Computed values

[ωB97M-V//ωB97X-D3(BJ)] bond cleavage in isolated RuI⁻ to give Ru + I⁻ (remark: not checked against measurements; an atom's spin-orbit lowering may be too small): dissociation energy (T = 0 K) = 1.25 eV